formula & space group & system & theory & remark & result \\
\hline
Ga8Mg3Sr3 & C2/m & - & HSE & - & near-Fermi-level density of states (DOS, window half-width ≈ 0.4 eV) 0.250 states/eV per atom \\
Bi2MnO6Zn & R3 & neutral O vacancy (V(O)) (3-fold site), 30-atom cell, from the pure elements & GAM & doubtful: it includes the strain energy of another functional's geometry & defect formation energy 2.51 eV \\
Al2GaRhSc3Sn2 & Amm2 & - & GGA-PBEsol & without LO-TO splitting & highest phonon wavenumber at q = 0 (without LO–TO splitting) 350 cm⁻¹ \\
Cl6KNa2Y & R3 & Se dopant on a Cl site (Se(Cl)) (site 1 of 2), 1 in 18 & GGA-PBEsol & - & net spin magnetization integrated over the cell 1 μ_B; maximum atom-resolved spin moment 0.675 μ_B \\
SrNiGe3 & I4mm & (100) surface, 8.7 Å film & r²SCAN+rVV10 & - & specific surface energy 1.00 J/m2 \\
FeNi4Pt3 & Immm & (010) facet, 7.5 Å film & GGA-PBEsol & - & workfunction 5.21 eV \\
NbTaW2 & Immm & - & GGA-PBEsol & - & bulk elastic modulus 256 GPa \\
GeSi3W2 & Immm & (010) facet, 11.9 Å film & GGA-PBEsol & - & workfunction 4.48 eV \\
PdSe4Sn & P2/m & - & rVV10 & without LO-TO splitting & highest phonon wavenumber at q = 0 (without LO–TO splitting) 210 cm⁻¹ \\
stannite-type CdCu2GeTe4 & - & Rh dopant on a Cd site (Rh(Cd)), 1 in 4 & r²SCAN & - & substitutional energy 1.19 eV \\
Cl2Cs2F2Pb & I4/mmm & (100) facet, 9.7 Å film & MS-B86bl & - & valence band maximum below the vacuum level 5.25 eV \\
RuRhAl12 & Amm2 & neutral Rh-on-Ru antisite, 56-atom cell & r²SCAN+SOC & - & near-Fermi-level density of states (DOS, window half-width ≈ 0.4 eV) 0.303 states/eV per atom \\
AgSSeY & P21 & - & PET-MAD-S 1.6 (machine-learned potential) & - & average volume per atom 23.2 Å³/atom \\
Ba2O6ReSr & C2/m & neutral interstitial O (O(i)), 30-atom cell, from the pure elements & SevenNet-0 (machine-learned potential) & - & defect formation energy -0.39 eV \\
Al2CdO6Sn & R3 & Tl dopant on a Cd site (Tl(Cd)), 1 in 7 & GGA-PBEsol & doubtful: the moment doesn't fit the electron count, so bands are partly filled on this k-mesh & net spin magnetization integrated over the cell 0.750 μ_B; maximum atom-resolved spin moment 0.156 μ_B \\
Cs2MgSi & Cmcm & - & GGA-PBEsol & - & average volume per atom 40.2 Å³/atom \\